Calculated properties

Calculations on Na2Li3AuSb2 in P63/mmc (no spin) with r2SCAN yield a density of 4.58 g/cm³ and an atomisation energy per atom of 2.49 eV atom⁻¹.
With PBE, we obtain for GeTa2O7 in C2, monoclinic a density of 6.97 g/cm³, an energy above the convex hull of competing phases of 30 meV per atom and an atomisation energy per atom of 6.62 eV atom⁻¹.
Calculations on RbAu in Cmcm with PBE yield a density of 6.19 g/cm³ and an atomisation energy per atom of 2.21 eV atom⁻¹. When RbAu (CsCl type, Pm-3m) is measured, the density is 6.78 g/cm³.
With PBE, we obtain for Rb3GdV2O8 in P-3m1 a density of 4.13 g/cm³, an energy above the convex hull of competing phases of -27 meV per atom and an atomisation energy per atom of 5.55 eV atom⁻¹.
With r2SCAN, we obtain for ScNiP in Pnma a density of 5.39 g/cm³, an atomisation energy per atom of 5.30 eV atom⁻¹ and a DOS(E_F) of 0.05 per eV per atom.
Calculations on Ca2YMoO6 in P21/c with r2SCAN+U yield a density of 4.63 g/cm³ and an energy above the convex hull of competing phases of 30 meV per atom.
Calculations on the cesium iron oxide CsFeO2 in Fd-3m, cubic with r2SCAN yield a density of 4.79 g/cm³ and an atomisation energy per atom of 4.53 eV atom⁻¹.
Calculations on Sr3Fe2O5F2 in I4/mmm with r2SCAN+U yield a density of 5.05 g/cm³ and an energy above the convex hull of competing phases of 19 meV per atom.
With r2SCAN, we obtain for the lead zirconium sulfide PbZrS3 in Pnma, orthorhombic a density of 5.32 g/cm³, an energy above the convex hull of competing phases of -17 meV per atom and an atomisation energy per atom of 4.83 eV atom⁻¹.
Calculations on the lanthanum copper bromide La2Cu2Br in P-6m2, hexagonal (spin polarization neglected) with r2SCAN yield a density of 6.17 g/cm³, an atomisation energy per atom of 4.18 eV atom⁻¹ and a DOS(E_F) of 0.62 per eV per atom.
Calculations on Li3(BH4)I2 in Cmc21, orthorhombic with PBE yield a density of 2.62 g/cm³, an energy above the convex hull of competing phases of 9 meV per atom and an atomisation energy per atom of 2.97 eV atom⁻¹.
Calculations on ScBe5 intermetallic in P6/mmm, hexagonal with r2SCAN yield a density of 2.39 g/cm³, an energy above the convex hull of competing phases of -36 meV per atom, an atomisation energy per atom of 4.05 eV atom⁻¹ and a DOS(E_F) of 0.24 per eV per atom. In experiments on it, the density is 2.381 g/cm³ (X-ray density).
With r2SCAN, we obtain for LiCaAl in Imma a density of 1.78 g/cm³, an energy above the convex hull of competing phases of 2 meV per atom, an atomisation energy per atom of 2.61 eV atom⁻¹ and a DOS(E_F) of 0.46 per eV per atom.
With r2SCAN, we obtain for ZnVO2 in R-3m a density of 6.27 g/cm³, an energy above the convex hull of competing phases of 239 meV per atom and an atomisation energy per atom of 4.81 eV atom⁻¹.
Calculations on Cs2ThBr6 in Fm-3m with r2SCAN+rVV10 yield a density of 4.73 g/cm³, an energy above the convex hull of competing phases of -70 meV per atom and an atomisation energy per atom of 3.96 eV atom⁻¹.
Calculations on Ca2BCN in Cm with r2SCAN+rVV10 yield a density of 2.73 g/cm³, an energy above the convex hull of competing phases of -33 meV per atom and an atomisation energy per atom of 5.47 eV atom⁻¹.